At the DFT (r2SCAN) level, H-adsorbed hcp Ru(0001) surface with one H adatom per surface cell (simulation cell covering 101 Å² of surface) shows a mean Ru-H bond length between added atoms and the substrate of 1.90 Å.